When MnFeCo2 (Fm-3m) is calculated with r2SCAN meta-GGA, the intermediate principal plasma energy normalized to the largest is 1, the solar-weighted absorptance of a planar surface is 42 %, the T_vis (daylight, 10 nm thick film) is 16 %, the −Re(ε)/Im(ε) at a wavelength of 633 nm is 0.00, the reflectivity at 633 nm is 59 % and the reflectance difference between polarizations at 633 nm is 0 points.
When tetragonal InTe (I4/mcm) is calculated with r2SCAN+rVV10 (remark: only rough, in a semimetal), the intermediate principal plasma energy normalized to the largest is 1.
We ran r2SCAN meta-GGA on PdTe5 (P2/m) and found that its intermediate principal plasma energy normalized to the largest is 0.94, its solar-weighted absorptance of a planar surface is 23 %, its T_vis (daylight, 10 nm thick film) is 22 %, its −Re(ε)/Im(ε) at a wavelength of 633 nm is 1.05, its reflectivity at 633 nm is 78 % and its reflectance difference between polarizations at 633 nm is 19 points.
We ran r2SCAN meta-GGA on ZrNb5C5 (C2/m) and found that its intermediate principal plasma energy normalized to the largest is 0.96, its solar-weighted absorptance of a planar surface is 46 %, its T_vis (daylight, 10 nm thick film) is 22 %, its −Re(ε)/Im(ε) at a wavelength of 633 nm is 0.00, its reflectivity at 633 nm is 53 % and its reflectance difference between polarizations at 633 nm is 4 points.
When TiNiP2 (Pnma) is calculated with r2SCAN meta-GGA, the intermediate principal plasma energy normalized to the largest is 0.73, the solar-weighted absorptance of a planar surface is 46 %, the T_vis (daylight, 200 nm thick film) is 0.00 %, the −Re(ε)/Im(ε) at a wavelength of 555 nm is 0.00, the reflectivity at 555 nm is 48 % and the reflectance difference between polarizations at 555 nm is 3 points.
We ran r2SCAN meta-GGA on Nb2Te (C2/m) and found that its intermediate principal plasma energy normalized to the largest is 0.95, its solar-weighted absorptance of a planar surface is 44 %, its T_vis (daylight, 10 nm thick film) is 20 %, its −Re(ε)/Im(ε) at a wavelength of 633 nm is 0.00, its reflectivity at 633 nm is 55 % and its reflectance difference between polarizations at 633 nm is 6 points.
When Fe6Ga5 (C2/m) is calculated with r2SCAN meta-GGA, the intermediate principal plasma energy normalized to the largest is 0.98, the solar-weighted absorptance of a planar surface is 40 %, the T_vis (daylight, 10 nm thick film) is 22 %, the −Re(ε)/Im(ε) at a wavelength of 633 nm is 0.08, the reflectivity at 633 nm is 57 % and the reflectance difference between polarizations at 633 nm is 4 points.
We ran r2SCAN meta-GGA on Zr4InC3 (P63/mmc) and found that its intermediate principal plasma energy normalized to the largest is 1, its solar-weighted absorptance of a planar surface is 49 %, its T_vis (daylight, 10 nm thick film) is 26 %, its −Re(ε)/Im(ε) at a wavelength of 633 nm is 0.00, its reflectivity at 633 nm is 50 % and its reflectance difference between polarizations at 633 nm is 1 points.